Crystal	System	Method	Remark	Result
AbA BaB AcA CaC stacking configuration of 4-layer WS2	site letters run upward through the stack, cations lowercase and anions uppercase	optB86b-vdW	not checked against measurements; this method probably binds layers somewhat too strongly	interlayer binding energy (per interface) 25.26 meV/Å²
a bilayer of GaSe-type GaInS2 (S-Ga-In-S from the bottom) on ZrS2 sliding from AbC AccA to AbC BaaB stacking	sites lettered from the bottom, anions in capitals, strained to a common lattice	r2SCAN+rVV10	not checked against measurements	interlayer binding energy (in AbC AccA stacking) 15.92 meV/Å²; sliding barrier (out of AbC AccA stacking) 19.33 meV per unit cell; sliding barrier per area (out of AbC AccA stacking) 1.636 meV/Å²; sliding barrier (out of AbC BaaB stacking) 8.73 meV per unit cell
3-layer WSe2 with AbA BcB AbA stacking	site letters run upward through the stack, cations lowercase and anions uppercase	optB86b-vdW	not checked against measurements; sensitive to the choice of valence shells	interlayer binding energy (per interface) 24.75 meV/Å²
a bilayer of WSSe (Se-W-S from the bottom) on WSSe (S-W-Se from the bottom) sliding from AbA BcB to AbA CaC stacking	at +2% biaxial strain, sites lettered from the bottom, anions in capitals	rev-vdW-DF2	not checked against measurements; sensitive to the choice of valence shells	interlayer binding energy 21.76 meV/Å²; sliding barrier 15.82 meV per unit cell; sliding barrier per area 1.679 meV/Å²; peak interlayer shear stress 447 MPa
parallel bilayer of CdI2-type PbBr2 sliding from AbC AbC to AbC BcA stacking	site letters run upward through the stack, cations lowercase and anions uppercase	rev-vdW-DF2	not checked against measurements; sensitive to the choice of valence shells	interlayer binding energy (in AbC AbC stacking) 10.80 meV/Å²; sliding barrier (out of AbC AbC stacking) 20.72 meV per unit cell; sliding barrier per area (out of AbC AbC stacking) 1.251 meV/Å²; sliding barrier (out of AbC BcA stacking) 18.85 meV per unit cell; peak interlayer shear stress (out of AbC AbC stacking) 256 MPa
4-layer stack of WSi2N4 in AbBcBbA CaAbAaC AbBcBbA BcCaCcB stacking	site letters run upward through the stack, cations lowercase and anions uppercase	rev-vdW-DF2	not checked against measurements; this method probably binds layers somewhat too strongly	interlayer binding energy (per interface) 23.63 meV/Å²
5-layer MoS2 film, AbA–BaB–CbC–BaB–AbA stacked from the bottom	site letters run upward through the stack, cations lowercase and anions uppercase	optB86b-vdW	not checked against measurements; this method probably binds layers somewhat too strongly	interlayer binding energy (per interface) 25.29 meV/Å²
5L GaS (AbbA BccB AbbA BccB AbbA stacking)	site letters run upward through the stack, cations lowercase and anions uppercase	rev-vdW-DF2	not checked against measurements; this method probably binds layers somewhat too strongly	interlayer binding energy (per interface) 15.91 meV/Å²
antiparallel BL GeI2 in the AbC AcB → AbC BaC sliding transition	site letters run upward through the stack, cations lowercase and anions uppercase	optB86b-vdW	not checked against measurements; sensitive to the choice of valence shells	interlayer binding energy 16.46 meV/Å²; sliding barrier 17.15 meV per unit cell; sliding barrier per area 1.115 meV/Å²; peak interlayer shear stress 235 MPa
2D heterojunction of monolayer PtSe2 and polar α-In2Se3-structured monolayer Al2Se3	1×1 overlayer on a 1×1 polar substrate strained to fit, tetrahedral side up, substrate P↑ (toward PtSe2)	r2SCAN+rVV10	not checked against measurements	interlayer binding energy 16.81 meV/Å²; interlayer spacing between the facing atomic planes 3.240 Å; electrostatic potential step (vacuum above minus below) 1.818 V; electron transfer from the polar layer to PtSe2 4.50 ×10¹² cm⁻²
sliding parallel MoSi2N4 bilayer, from AbBcBbA BcCaCcB to AbBcBbA CaAbAaC stacking	biaxial strain ε = -2%, site order: bottom to top, uppercase = anion	rev-vdW-DF2	not checked against measurements; this method probably binds layers somewhat too strongly	interlayer binding energy 22.82 meV/Å²; sliding barrier 9.65 meV per unit cell; sliding barrier per area 1.376 meV/Å²
bilayer of H-WSeTe (Te-W-Se from the bottom) on H-WSeTe (Se-W-Te from the bottom) sliding from AbA BcB to AbA CaC stacking	site letters run upward through the stack, cations lowercase and anions uppercase	rev-vdW-DF2	not checked against measurements; sensitive to the choice of valence shells	interlayer binding energy 22.30 meV/Å²; sliding barrier 17.16 meV per unit cell; sliding barrier per area 1.700 meV/Å²; peak interlayer shear stress 436 MPa
bilayer of GaSe-type GaInSe2 (Se-In-Ga-Se from the bottom) on ZrSe2 sliding from AbC AccA to AbC BaaB stacking	stacking sequence read from the bottom up, capital letters denote anions, lattice-matched by strain	rev-vdW-DF2	not checked against measurements; sensitive to the choice of valence shells	interlayer binding energy (in AbC AccA stacking) 18.01 meV/Å²; sliding barrier (out of AbC AccA stacking) 23.37 meV per unit cell; sliding barrier per area (out of AbC AccA stacking) 1.836 meV/Å²; sliding barrier (out of AbC BaaB stacking) 6.16 meV per unit cell; peak interlayer shear stress (out of AbC AccA stacking) 349 MPa
a parallel bilayer of WGe2N4 sliding from AbBcBbA BcCaCcB to AbBcBbA CaAbAaC stacking	sites lettered from the bottom, anions in capitals	DFT-LDA	not checked against measurements; the LDA lacks long-range dispersion	interlayer binding energy 10.78 meV/Å²
bilayer of GaSe-type In2SSe (S-In-In-Se from the bottom) on GaSe-type In2SSe (Se-In-In-S from the bottom) sliding from AbbA BaaB to AbbA CbbC stacking	site letters run upward through the stack, cations lowercase and anions uppercase	optB86b-vdW	not checked against measurements; sensitive to the choice of valence shells	interlayer binding energy (in AbbA CbbC stacking) 19.11 meV/Å²; sliding barrier (out of AbbA CbbC stacking) 24.27 meV per unit cell; sliding barrier per area (out of AbbA CbbC stacking) 1.801 meV/Å²; sliding barrier (out of AbbA BaaB stacking) 20.35 meV per unit cell; peak interlayer shear stress (out of AbbA CbbC stacking) 410 MPa
a bilayer of MoSiGeN4 (N-Si-N-Mo-N-Ge-N from the bottom) on MoSi2N4 sliding from AbBcBbA BaAcAaB to AbBcBbA CbBaBbC stacking	sites lettered from the bottom, anions in capitals, strained to a common lattice	optB86b-vdW	not checked against measurements; this method probably binds layers somewhat too strongly	interlayer binding energy (in AbBcBbA BaAcAaB stacking) 29.61 meV/Å²; sliding barrier (out of AbBcBbA BaAcAaB stacking) 42.82 meV per unit cell; sliding barrier per area (out of AbBcBbA BaAcAaB stacking) 5.771 meV/Å²; sliding barrier (out of AbBcBbA CbBaBbC stacking) 0.56 meV per unit cell
parallel bilayer of CdI2 along the sliding pathway from AbC/AbC to AbC/BcA stacking	site letters run upward through the stack, cations lowercase and anions uppercase	r2SCAN+rVV10	not checked against measurements	interlayer binding energy (in AbC AbC stacking) 11.68 meV/Å²; sliding barrier (out of AbC AbC stacking) 16.31 meV per unit cell; sliding barrier per area (out of AbC AbC stacking) 1.049 meV/Å²; sliding barrier (out of AbC BcA stacking) 14.75 meV per unit cell; peak interlayer shear stress (out of AbC AbC stacking) 208 MPa
bilayer of HfSSe (S-Hf-Se from the bottom) on HfSSe (Se-Hf-S from the bottom) sliding from AcB CbA to AcB AcB stacking	site letters run upward through the stack, cations lowercase and anions uppercase	optB86b-vdW	not checked against measurements; sensitive to the choice of valence shells	interlayer binding energy (in AcB AcB stacking) 21.64 meV/Å²; sliding barrier (out of AcB AcB stacking) 28.06 meV per unit cell; sliding barrier per area (out of AcB AcB stacking) 2.407 meV/Å²; sliding barrier (out of AcB CbA stacking) 3.25 meV per unit cell; peak interlayer shear stress (out of AcB AcB stacking) 449 MPa
a bilayer of ZrSSe (S-Zr-Se from the bottom) on ZrSe2 sliding from AbC AbC to AbC BcA stacking	sites lettered from the bottom, anions in capitals, strained to a common lattice	r2SCAN+rVV10	not checked against measurements	interlayer binding energy (in AbC AbC stacking) 17.23 meV/Å²; sliding barrier (out of AbC AbC stacking) 27.93 meV per unit cell; sliding barrier per area (out of AbC AbC stacking) 2.280 meV/Å²; sliding barrier (out of AbC BcA stacking) 3.98 meV per unit cell; peak interlayer shear stress (out of AbC AbC stacking) 424 MPa
2D heterojunction of monolayer GaSe and polar α-In2Se3-structured monolayer Ga2Se3	1x1 on 1x1, misfit strain in the polar layer, its P away from GaSe, 6-coordinate side at the interface	optB86b-vdW	not checked against measurements; sensitive to the choice of valence shells	interlayer binding energy 19.97 meV/Å²; interlayer spacing between the facing atomic planes 3.120 Å
bilayer α-In2Se3-type In2S3 with neither fourfold side at the interface, sliding from AbBcA BaCcB to AbBcA CbAaC stacking	biaxial strain ε = -2%, site order: bottom to top, uppercase = anion	DFT-LDA	not checked against measurements; a layer's own planes slip at some shifts, so it may keep its form only by symmetry; the LDA lacks long-range dispersion	interlayer binding energy 9.71 meV/Å²
bilayer of GaSe-type GaInSe2 (Se-Ga-In-Se from the bottom) on GaSe-type GaInSe2 (Se-In-Ga-Se from the bottom) sliding from AbbA BaaB to AbbA CbbC stacking	site letters run upward through the stack, cations lowercase and anions uppercase	rev-vdW-DF2	not checked against measurements; sensitive to the choice of valence shells	interlayer binding energy (in AbbA CbbC stacking) 15.96 meV/Å²; sliding barrier (out of AbbA CbbC stacking) 23.24 meV per unit cell; sliding barrier per area (out of AbbA CbbC stacking) 1.761 meV/Å²; sliding barrier (out of AbbA BaaB stacking) 13.26 meV per unit cell; peak interlayer shear stress (out of AbbA CbbC stacking) 386 MPa
a parallel bilayer of WSi2N4 on MoSi2N4 sliding from AbBcBbA BcCaCcB to AbBcBbA CaAbAaC stacking	sites lettered from the bottom, anions in capitals, strained to a common lattice	optB86b-vdW	not checked against measurements; this method probably binds layers somewhat too strongly	interlayer binding energy (in AbBcBbA CaAbAaC stacking) 27.01 meV/Å²; sliding barrier (out of AbBcBbA CaAbAaC stacking) 11.72 meV per unit cell; sliding barrier per area (out of AbBcBbA CaAbAaC stacking) 1.603 meV/Å²; sliding barrier (out of AbBcBbA BcCaCcB stacking) 11.67 meV per unit cell
antiparallel CdI2-type PbCl2 bilayer, AbC AcB → AbC BaC interlayer sliding	site letters run upward through the stack, cations lowercase and anions uppercase	DFT-LDA	not checked against measurements; the LDA lacks long-range dispersion	interlayer binding energy 7.96 meV/Å²
6-layer stack of H-MoTe2 in AbA BcB AbA BcB AbA BcB stacking	site letters run upward through the stack, cations lowercase and anions uppercase	optB86b-vdW	not checked against measurements; sensitive to the choice of valence shells	interlayer binding energy (per interface) 24.94 meV/Å²
2D heterojunction of monolayer GaS and polar α-In2Se3-structured monolayer Ga2Te3	(2×2)/(√3×√3)R30° supercell, polar layer strained to match, polarization pointing away from GaS on its octahedral side	r2SCAN+rVV10	not checked against measurements	interlayer binding energy 12.69 meV/Å²; interlayer spacing between the facing atomic planes 3.630 Å; electrostatic potential step (vacuum above minus below) -0.809 V; electron transfer from the polar layer to GaS -0.73 ×10¹² cm⁻²
parallel bilayer of GaSe-type InS on ZrSe2 sliding from AbC AbbA to AbC BccB stacking	stacking sequence read from the bottom up, capital letters denote anions, lattice-matched by strain	DFT-LDA	not checked against measurements; the LDA lacks long-range dispersion	interlayer binding energy (in AbC AbbA stacking) 11.95 meV/Å²
monolayer boron phosphide on a polar monolayer of α-In2Se3-type Ga2Se3	2×2 on √3×√3 cells, rotated by 30°, the polar layer strained to fit, the polar layer's dipole away from boron phosphide, which lies on its sixfold side	optB86b-vdW	not checked against measurements; sensitive to the choice of valence shells	interlayer binding energy 19.14 meV/Å²; interlayer spacing between the facing atomic planes 3.580 Å
stack of α-In2Se3-type Ga2Se3 (fourfold side down), α-In2Se3-type Ga2Se3 (fourfold side down) and α-In2Se3-type Ga2Se3 (fourfold side up) (bottom to top) in AbBcA BcCaB CbAaC stacking	site letters run upward through the stack, cations lowercase and anions uppercase	rev-vdW-DF2	not checked against measurements; rough, as the gap is nearly or fully closed; sensitive to the choice of valence shells	interlayer binding energy (per interface) 17.40 meV/Å²
bilayer of boron phosphide on WSSe (S-W-Se from the bottom) sliding from AbA Bc to AbA Ca stacking	stacking sequence read from the bottom up, capital letters denote anions, lattice-matched by strain	optB86b-vdW	not checked against measurements; sensitive to the choice of valence shells	interlayer binding energy (in AbA Bc stacking) 25.25 meV/Å²
2D heterojunction of monolayer PtSe2 and polar α-In2Se3-structured monolayer In2Te3	2×2 on √3×√3 R30°, polar layer lattice-matched by strain and polarized toward PtSe2, contact on its tetrahedral side	rev-vdW-DF2	not checked against measurements; sensitive to the choice of valence shells	interlayer binding energy 14.28 meV/Å²; interlayer spacing between the facing atomic planes 3.420 Å
a bilayer of SnSSe (Se-Sn-S from the bottom) on ZrS2 sliding from AbC AbC to AbC BcA stacking	sites lettered from the bottom, anions in capitals, strained to a common lattice	DFT-LDA	not checked against measurements; the LDA lacks long-range dispersion	interlayer binding energy (in AbC AbC stacking) 12.39 meV/Å²